Na6SnWO8 (space group P2), +1.2% biaxial strain in the (001) plane
functional: PET-MAD-S 1.6 (machine-learned potential)
strain energy per atom: 2.004 meV atom⁻¹
mean in-plane stress (negative in compression): 2.153 GPa

PdCo3GeSi3 (space group R3), -1% isotropic strain within the (0001) plane
functional: PET-MAD-S 1.6 (machine-learned potential)
strain energy per atom: 1.968 meV atom⁻¹
mean in-plane stress (negative in compression): -2.619 GPa

SnSiO4 (space group C2), -2% axial strain in the [100] direction
functional: PET-OMat-S (machine-learned potential)
strain energy per atom: 0.819 meV atom⁻¹
uniaxial normal stress (compression negative): -0.700 GPa

WMoS2Te2 (space group P3m1), strained +6.75% in shear between [1-100] and [0001]
functional: PET-OMat-S+D3(BJ) (machine-learned potential)
strain energy per atom: 1.655 meV atom⁻¹
shear stress: -0.102 GPa

Si5C3 (space group P-43m), +3% isotropic strain within the (001) plane
functional: PBE
strain energy per atom: 19.78 meV atom⁻¹
mean in-plane stress (negative in compression): 8.342 GPa

Sc2Ge2Te5 (space group P-3m1), +1% isotropic strain within the (0001) plane
functional: rev-vdW-DF2
strain energy per atom: 1.538 meV atom⁻¹
mean in-plane stress (negative in compression): 0.820 GPa

CuAlNBr (space group I2_12_12_1), +1.6% isotropic strain within the (001) plane
functional: PBEsol
strain energy per atom: 4.721 meV atom⁻¹
mean in-plane stress (negative in compression): 2.913 GPa

GaAlAsBi (space group I2_12_12_1), -1% isotropic strain within the (001) plane
functional: LDA
strain energy per atom: 1.514 meV atom⁻¹
mean in-plane stress (negative in compression): -0.943 GPa